Crystal; Space group; Theory; Result
AlBaMg; I4/mmm, tetragonal; HSE06; "elastic constant C33 31.37 GPa; elastic constant C44 13.13 GPa; Poisson's ratio (Hill average) 0.245; longitudinal speed of sound in a polycrystal 3.750 km/s; transverse speed of sound in a polycrystal 2.180 km/s; elastic Debye temperature 226.5 K"
Ag2CaZn2; I4/mmm, tetragonal; HSE06; "elastic constant C33 83.90 GPa; elastic constant C44 21.86 GPa; Poisson's ratio (Hill average) 0.360; longitudinal speed of sound in a polycrystal 3.534 km/s; transverse speed of sound in a polycrystal 1.654 km/s; elastic Debye temperature 201.3 K"
SnTe4Zr; P3m1, trigonal; HSE06+D3(BJ); "elastic constant C33 49.86 GPa; elastic constant C44 12.03 GPa; Poisson's ratio (Hill average) 0.272"
Ca2CuO2Cl; R-3m; PBEsol; "elastic constant C33 114.8 GPa; elastic constant C44 20.49 GPa; Poisson's ratio (Hill average) 0.331; longitudinal speed of sound in a polycrystal 5.508 km/s; transverse speed of sound in a polycrystal 2.767 km/s; elastic Debye temperature 354.1 K"
CsRbCa2Bi2; P4mm; PBEsol; "elastic constant C33 26.39 GPa; elastic constant C44 5.93 GPa; Poisson's ratio (Hill average) 0.278; longitudinal speed of sound in a polycrystal 2.506 km/s; transverse speed of sound in a polycrystal 1.389 km/s; elastic Debye temperature 131.8 K"
NbP4Ta2W; P-6m2, hexagonal; PBEsol; "elastic constant C33 450.8 GPa; elastic constant C44 209.5 GPa; Poisson's ratio (Hill average) 0.239; longitudinal speed of sound in a polycrystal 6.243 km/s; transverse speed of sound in a polycrystal 3.654 km/s; elastic Debye temperature 487.4 K"
CsRbS; R-3m, rhombohedral; PBEsol; "elastic constant C33 24.08 GPa; elastic constant C44 8.71 GPa; Poisson's ratio (Hill average) 0.310; longitudinal speed of sound in a polycrystal 2.752 km/s; transverse speed of sound in a polycrystal 1.443 km/s; elastic Debye temperature 140.0 K"
YW2B6; P6/mmm; PBEsol; "elastic constant C33 327.0 GPa; elastic constant C44 189.9 GPa; Poisson's ratio (Hill average) 0.256; longitudinal speed of sound in a polycrystal 6.933 km/s; transverse speed of sound in a polycrystal 3.972 km/s; elastic Debye temperature 622.0 K"
NbW3Mo2C3; P3m1; PBEsol; "elastic constant C33 529.4 GPa; elastic constant C44 156.8 GPa; Poisson's ratio (Hill average) 0.269; longitudinal speed of sound in a polycrystal 6.383 km/s; transverse speed of sound in a polycrystal 3.588 km/s; elastic Debye temperature 511.7 K"
PdPt3Zn4; P4/mmm; PBEsol; "elastic constant C33 221.0 GPa; elastic constant C44 92.35 GPa; Poisson's ratio (Hill average) 0.343; longitudinal speed of sound in a polycrystal 4.469 km/s; transverse speed of sound in a polycrystal 2.184 km/s; elastic Debye temperature 303.8 K"
GeMg2P4Sn; I-4, tetragonal; PBEsol; "elastic constant C33 80.11 GPa; elastic constant C44 40.09 GPa; Poisson's ratio (Hill average) 0.310; longitudinal speed of sound in a polycrystal 5.607 km/s; transverse speed of sound in a polycrystal 2.942 km/s; elastic Debye temperature 342.7 K"
C2CuNa; P4/mmm, tetragonal; PBEsol; "elastic constant C33 458.7 GPa; elastic constant C44 3.20 GPa; Poisson's ratio (Hill average) 0.288"
AuGa4InY; P4/mmm, tetragonal; PBEsol; "elastic constant C33 131.9 GPa; elastic constant C44 22.64 GPa; Poisson's ratio (Hill average) 0.345; longitudinal speed of sound in a polycrystal 3.761 km/s; transverse speed of sound in a polycrystal 1.830 km/s; elastic Debye temperature 226.4 K"
GeRhZr4; I422, tetragonal; PBEsol; "elastic constant C33 166.9 GPa; elastic constant C44 46.82 GPa; Drude plasma energy (mean over directions) 2.580 eV; Drude plasma energy (along c) 3.701 eV; resistivity times mean free path, ρλ (mean over directions) 20.42 10⁻¹⁶ Ω m²; resistivity times mean free path, ρλ (in the basal plane) 34.17 10⁻¹⁶ Ω m²"
AuCuSi2Sr; I-4m2, tetragonal; PBEsol; "elastic constant C33 177.3 GPa; elastic constant C44 62.64 GPa; Poisson's ratio (Hill average) 0.268; longitudinal speed of sound in a polycrystal 4.782 km/s; transverse speed of sound in a polycrystal 2.693 km/s; elastic Debye temperature 339.6 K"
MgO6SnTe; P312, trigonal; PBEsol; "elastic constant C33 138.2 GPa; elastic constant C44 46.55 GPa; Poisson's ratio (Hill average) 0.284; longitudinal speed of sound in a polycrystal 5.853 km/s; transverse speed of sound in a polycrystal 3.217 km/s; elastic Debye temperature 468.5 K"